Calculated properties

At the r²SCAN+rVV10 with HSE06 band edges level, Ag2BaSnSe4(001) deposited on BaTiF6(10-10) shows a valence offset (film less substrate) of 5.89 eV and a conduction offset (film less substrate) of 0.124 eV.